DD-PBE0 on HSE06 geometries gives a W substitutional on Zr in baddeleyite (ZrO$_{2}$) (charge 0, spin 1, about C1 symmetry, nucleus: W with 7 O at 2.02 to 2.20 Å, part of the defect and with the most spin) (remark: transition-metal guests' couplings missed their lab check; much of the isotropic part may be the PAW potential's error; the PAW potential made test molecules' isotropic parts too large; the orbital term is left out, and may be large; the isotropic part lacks core polarization) an isotropic component of the ¹⁸³W hyperfine interaction of -191 MHz.
PBEsol on HSE06 geometries predicts that W on Hf's site next to a vacancy of O in HfZrO4 in Pc (polar orthorhombic phase, Hf and Zr in alternate (001) planes, charge -1, spin 1/2, on the O site with 1 Hf and 2 Zr at a mean 2.11 Å, about C1 symmetry, nucleus: W with 5 O at 2.02 to 2.28 Å and 1 Zr at 2.81 Å, part of the defect and with the most spin) (remark: transition-metal guests' couplings missed their lab check; this charge is never the stable one; the ground state is unsure; much of the isotropic part may be the PAW potential's error; the PAW potential made test molecules' isotropic parts too large; the orbital term is left out, and may be large; the isotropic part lacks core polarization) has an isotropic component of the ¹⁸³W hyperfine interaction of -70.9 MHz.